(1 0 0) E-phase TiNiSi surface, without spin polarization | r2SCAN | specific surface energy: 2.75 J m-2
MgCu2Si2 (I4/mmm), (101) surface, another cut | r2SCAN | specific surface energy: 1.16 J m-2
(2 1 1) cubic intermetallic La₃Al surface (Pm3̄m) | r2SCAN | specific surface energy: 0.90 J m-2
ScRh3C (Pm-3m), (100) surface | r2SCAN | specific surface energy: 1.89 J m-2
(1 3 1̄) monoclinic CuGe₂P₃ surface (Cc) | r2SCAN (remark: may be polar) | specific surface energy: 0.92 J m-2
tetragonal Mn₂Fe₂N (manganese iron nitride) (P4/mmm), (0 0 1) slab | r2SCAN | specific surface energy: 1.83 J m-2
(1 1 1) L12 ZrIr₃ surface (Pm3̄m) | r2SCAN | specific surface energy: 2.59 J m-2
(0 1 0) orthorhombic GeNCl surface (Pca2₁) | r2SCAN+D4 | specific surface energy: 0.08 J m-2
cubic Hf₃Ta₃Rh₈B₆ (hafnium tantalum rhodium boride) (Pm3̄m), (1 0 0) slab, a different cut | r2SCAN (remark: perhaps lowered by a distortion) | specific surface energy: 0.97 J m-2
(1 1 4) tetragonal intermetallic YPd₂Ga₂ surface (I4/mmm) | r2SCAN | specific surface energy: 1.25 J m-2
NbOs2Ir (Cmcm), (001) surface | r2SCAN | specific surface energy: 2.73 J m-2
(0 2 1) orthorhombic intermetallic MoBe surface (Cmcm) | r2SCAN | specific surface energy: 3.36 J m-2
hexagonal ReB2 (P63/mmc), (10-10) surface | PBE | specific surface energy: 3.19 J m-2
(1 1 0) tetragonal intermetallic Ti₄MoAl₃ surface (I4/mmm) | r2SCAN | specific surface energy: 2.24 J m-2
Ni2ZnAl2 (P-3m1), (11-20) surface, no spin | r2SCAN | specific surface energy: 1.71 J m-2
monoclinic Ca₂TiO₄ (calcium titanium oxide) (P2₁/c), (1 0 3) slab | r2SCAN | specific surface energy: 0.85 J m-2